Computed values

SbTe (space group Fm-3m) was studied in r2SCAN+rVV10, where its formation enthalpy equals 0.03 eV per atom.
Within r2SCAN meta-GGA, RhPtNaO₄ (space group Imma, No. 74) is found to have a formation enthalpy of -1.08 eV per atom.
Within r2SCAN meta-GGA, LuTe₂ (space group C2/m, No. 12) is found to have a formation enthalpy of -1.25 eV per atom.
Within HSE06 hybrid DFT, Li3LaTi2Nb2O12 (space group R3) is found to have a formation enthalpy of -2.91 eV per atom.
Hf₃CN (space group C2/m, No. 12) was studied in r2SCAN meta-GGA, where its formation enthalpy equals -1.31 eV per atom.
Within HSEsol, Ag4SeO4 (space group I-4) is found to have a formation enthalpy of -0.32 eV per atom.
MoZr₄N₂ (space group I4/mmm, No. 139) was studied in r2SCAN meta-GGA, where its formation enthalpy equals -1.13 eV per atom.
Sn₁₂In₅Ba₂ (space group Fd3̄m, No. 227) was studied in r2SCAN meta-GGA, where its formation enthalpy equals -0.19 eV per atom.
VMg₄S₅ (space group I4/m, No. 87) was studied in r2SCAN+rVV10, where its formation enthalpy equals -1.60 eV per atom.
Within r2SCAN meta-GGA, AlRh₄Sc₃ (space group R3̄m, No. 166) is found to have a formation enthalpy of -1.10 eV per atom.
LaMg3Pd2 (space group P6/mmm) was studied in r2SCAN meta-GGA, where its formation enthalpy equals -0.55 eV per atom.
Within rev-vdW-DF2, Pd₃TeSe₃ (space group R3m, No. 160) is found to have a formation enthalpy of -0.27 eV per atom.